Calculated properties

r²SCAN+rVV10 gives a Br atom (bonded to Hf) of intact adsorbed HfBr4 on Ru(0001), with a quarter layer of O in hcp hollows (2×2) (coverage 0.99 per nm²) (remark: partly dissociated, with a bond stretched by over 18%; a bond of the surface opens) a bond length Br-Hf of 2.49 Å and a height above the adsorbate-free surface's top heavy atom of 3.8 Å. r²SCAN+rVV10 gives a Br atom (bonded to Hf; accepting an H bond from O; one of 4 alike) of intact adsorbed HfBr4 on α-cristobalite SiO2(101) with 4.9 single silanols per nm² (coverage 0.61 per nm²) a bond length Br-Hf of 2.57 Å, a hydrogen-bond length from H to its acceptor (accepted from O) of 2.34 Å and a height above the adsorbate-free surface's top heavy atom of 1.2 Å.